DFT results

- the gas-phase dissociation ScCp2Br → ScCp2 + Br: r2SCAN-D4//ωB97X-D3(BJ) (remark: not checked against measurements) bond dissociation energy D_0 4.44 eV
- amorphous InGaO_x (In/Ga = 2/1), Ga atom (neighbours O at 1.84, 1.87, 1.89, 1.99 and 2.16 Å; nearest metal Ga at 2.86 Å), defect-free, melt-quenched sample 6: DFT-r2SCAN (remark: not checked against measurements; a learned potential made the glass) Ga 1s BE shift (initial state only) vs. mean Ga BE of the defect-free film 0.04 eV
- Si(NH$_2$)$_3$-NH$_2$ + HCl reaction in water (Si–N bond breaking, silicon nitride cluster model), explicit solvation by 3 extra waters, 1 molar etchant in preassociated form, direct channel, not via an adduct: PBE0-D3(BJ)/SMD//B3LYP-D4 (remark: this method missed its lab check) relative free energy of the product complex (PC) at 25 °C, with the sum of the isolated reactants set to zero -61.5 kJ/mol
- W(110) slab, initially bare, with I surface coverage of 4.7 atoms per square nanometre, reaction HI(g) → I(surface) + 1/2 H2(g), 0.85 nm² slab cell: rev-vdW-DF2//r2SCAN+rVV10 (remark: r2SCAN+rVV10 missed its lab check) average ΔE of reaction over the coverage range from zero to the present coverage -2.47 eV